Simulation summary

| formula | symmetry | method | room-temperature resistivity [micro-ohm cm] |
|---|---|---|---|
| Ba2ZnGa4Al3 | P-4m2 | DFT-r2SCAN | 30.0 |
| Mg3Pt2Au | P4/mmm | DFT-r2SCAN | 5.1 |
| LaAuIn | P-62m | PBEsol with spin–orbit coupling | 49.0 |
| ordered W0.25Mo0.75 | Fm-3m | DFT-r2SCAN | 6.5 |
| TmNiGa | Pnma | DFT-r2SCAN | 41.0 |
| ThPd2Ge2 | I4/mmm | DFT-r2SCAN | 22.0 |
| BaAu5 | P6/mmm | DFT-r2SCAN | 28.0 |
| Sc2Ru12P7 | P-6 | DFT-r2SCAN | 100.0 |
| SrNi2Si | Pmmn | DFT-r2SCAN | 11.0 |
| NbMo5 | Cmmm | DFT-r2SCAN | 5.7 |
| Y3SiTe2 | Immm | PBEsol with spin–orbit coupling | 24.0 |
| BaAuSn3 | I4mm | DFT-r2SCAN | 20.0 |